Simulation summary

- IrCoGeSi (P21), (100) surface, 9.3 Å film: PBE density of states N(E) averaged over approximately E_F ± 0.2 eV 0.826 states/eV per atom
- PbSnSe2Te (#160): rVV10 unit-cell edge length a 4.214 Å, c lattice constant 29.54 Å, crystal density 6.705 g cm⁻³, nearest-neighbor distance averaged over all atoms 2.914 Å, mean interlayer spacing ⟨d⟩ 9.847 Å
- chalcopyrite AgInSe2 (110) surface, film thickness 8.8 Å: r2SCAN E_surf 0.35 J m⁻²
- ScAl2InO6 (#146): SevenNet-l3i5 (machine-learned potential) elastic stiffness c44 87.11 GPa, highest Gamma-point phonon wavenumber of the calculated cell 671.1 1/cm, mixing energy relative to ScIn3O6 and ScAl3O6 in the R3 structure 19.13 meV per atom, Hill-averaged Poisson ratio 0.275, isotropic aggregate V_P 7.705 km s⁻¹, shear sound speed (polycrystalline) 4.293 km s⁻¹
- RuNi2Si6 (10-10) surface (#164), film thickness 6.7 Å: PBEsol E_surf 1.63 J m⁻²
- Mg2Si, (111) film, about 15 Å thick, with Ca for the outermost Mg: PBEsol (remark: doubtful: the gap is so narrow that the bands may be crossed or inverted) calculated band gap 0.04 eV
- hcp Mg (#194), Ag_{Mg}, sublattice concentration 1/36: PBEsol (remark: doubtful) energy of substitution -0.25 eV
- CaGa2 (P63/mmc), (10-10) surface, 15.3 Å film: LDA electron work function 4.51 eV
- GeSi2N4 (010) surface (#11), film thickness 7.4 Å: HSE06@PBE calculated direct gap E_g,dir 2.342 eV
- La2Cu2Cd (#65): SevenNet-l3i5 (machine-learned potential) Voigt–Reuss–Hill shear modulus 13.43 GPa, Young's modulus (Voigt–Reuss–Hill average) 37.09 GPa
- LiBiF6 (#148): HSE06@PBE calculated largest eigenvalue gap in the neighborhood of the Fermi level 5.748 eV, calculated energy separation between the highest filled and lowest empty states 4.794 eV
- AgMg3 (0001) surface (#194), film thickness 9.7 Å: SevenNet-l3i5 (machine-learned potential) E_surf 0.50 J m⁻²
- alpha-MgSO4: r2SCAN electron effective mass 0.51 m₀
- W4GeSi7 (#38), In_{Si} (site 1 of 5), sublattice concentration 1/21: r2SCAN unit-cell edge length a 9.164 Å, lattice constant b 4.585 Å, c lattice constant 7.924 Å, average nearest-neighbor distance at the 10-coordinate dopant site 2.712 Å, volumetric strain based on volume per atom 1.863 %
- rhombohedral perovskite KNbO3, Ru_{Nb}, sublattice concentration 1/7: r2SCAN total spin moment per cell 3.001 Bohr magnetons, highest spin magnetic moment among all atomic sites 1.879 Bohr magnetons
- chalcopyrite ZnSnP2 (I-42d), (110) surface, 7.9 Å film: PET-OMat-S (machine-learned potential) E_surf 0.68 J m⁻²
- GeSi15 (Cm), neutral Si vacancy (site 12 of 15), 48-atom cell: MS2 (remark: doubtful: the moment doesn't fit the electron count, so bands are partly filled on this k-mesh) total spin moment per cell 1 Bohr magnetons, highest spin magnetic moment among all atomic sites 0.208 Bohr magnetons
- Be3ZnS2Te2 (11-20) surface (#160), film thickness 5.8 Å: PBE nearest-neighbor distance averaged over all atoms 2.210 Å, z_max − z_min of the slab's atomic positions 4.407 Å, minimum interatomic distance 2.014 Å
- Zr2Ti2CrN5 (010) surface (#71), film thickness 6.5 Å: PBEsol nearest-neighbor distance averaged over all atoms 2.110 Å, z_max − z_min of the slab's atomic positions 4.504 Å, minimum interatomic distance 2.027 Å
- SiGe (Pmma), (100) surface, 9.9 Å film, hydrogen-capped: HSE06@PBE E_vac − E_CBM 3.19 eV
- Al5GaN6 (10-10) surface (#157), film thickness 9.4 Å: LDA (remark: doubtful: it includes the strain energy of another functional's geometry) E_surf 2.72 J m⁻²
- WMoSe4 (#187), Sb_{W}, +2.4% biaxial strain in the (0001) plane, 1/4 doping: PBE (remark: doubtful) total spin moment per cell 0.000 Bohr magnetons, highest spin magnetic moment among all atomic sites 0.000 Bohr magnetons
- KNaSb2O6 (#146): r2SCAN average volume per atom 14.4 Å³ per atom
- Ga2SeS (#164), nanosheet, 2-layer: PBE+D3(BJ) E_vac − E_CBM 4.04 eV
- W2SSe3 (#31), nanosheet, 3-layer: r²SCAN+D3(BJ) nearest-neighbor distance averaged over all atoms 2.468 Å, geometric thickness (center to center of the outermost atoms) 16.36 Å, mean interlayer spacing ⟨d⟩ 6.490 Å
- ZrSiC2 (11-20) surface (#160), film thickness 8.2 Å: PBEsol E_surf 1.47 J m⁻²
- sulvanite-type Cu3NbS4 (P-43m): PBE electron effective mass 1.27 m₀
- rock-salt ZrN (Fm-3m): AM05 density of states N(E) averaged over approximately E_F ± 0.2 eV 0.334 states/eV per atom, avg. Fermi velocity v_F 10.19 10⁵ m/s
- Si2CGe (#6), V_{Ge}[0] (site 1 of 2), 32-atom host supercell: PBE density of states N(E) averaged over approximately E_F ± 0.4 eV 0.182 states/eV per atom
- GaBPAs (#160), P_{i}[0], supercell size: 28 atoms, reference: pure elements: PET-OMat-S (machine-learned potential) formation energy E_f 1.39 eV
- GeSi3O8 (#65): PBE calculated largest eigenvalue gap in the neighborhood of the Fermi level 3.551 eV, calculated energy separation between the highest filled and lowest empty states 3.551 eV
- Si2CSn (#8): PBEsol average volume per atom 17.1 Å³ per atom